| compound | symmetry | system | theory | remark | result |
|---|---|---|---|---|---|
| BeCN2 | I-42d | 3 GPa | PET-OMat-S (machine-learned potential) | - | volume 9.3 Å³/atom |
| A15 Cr3Ge | - | (001)-plane biaxial strain: -1% | DFT (r2SCAN) | - | electronic DOS in a window of about ±0.2 eV centered on the Fermi energy 0.722 states/eV per atom; E(ε) − E(0) 4.042 meV atom⁻¹; mean in-plane stress σ_∥ (positive = tensile) -5.643 GPa |
| ZrV2CN2 | Imm2 | - | hybrid DFT (HSE06) | - | electronic DOS in a window of about ±0.2 eV centered on the Fermi energy 0.408 states/eV per atom |
| MgMnPd4Au2N2 | I4/mmm | - | PET-OMat-S (machine-learned potential) | not the ground state | volume 14.2 Å³/atom |
| YAgTe2 | P-421m | - | DFT (r2SCAN) | doubtful | total (electronic + ionic) dielectric constant 17.7 |
| Sc3VO4Br4 | Fmm2 | 6 GPa | vdW-DF2 | - | maximum local spin moment 1.792 μ_B |
| Co2Si2Ge | P-3m1 | at the lattice parameters of Co2Ga2Ge | hybrid DFT (HSE06) | - | calculated energy band gap 0.00 eV |
| InGa5P6 | R3 | - | DFT (PBEsol) | - | C13 36.35 GPa; C33 175.6 GPa; C44 38.94 GPa; ν_H 0.254; empirically estimated Vickers hardness 7.201 GPa; aggregate compressional wave velocity V_P 5.797 km s⁻¹ |
| NaInO2 | R3m | - | optB86b-vdW | - | E_f -1.77 eV per atom |
| Hg6SeSTe4 | C2 | - | optPBE-vdW | - | E_f -0.08 eV per atom |
| CoMoN2 | P63mc | - | DFT (PBEsol) | - | E_f -0.24 eV per atom |
| MnCu2Ga | Fm-3m | - | DFT (PBEsol) | - | bulk modulus B 143 GPa |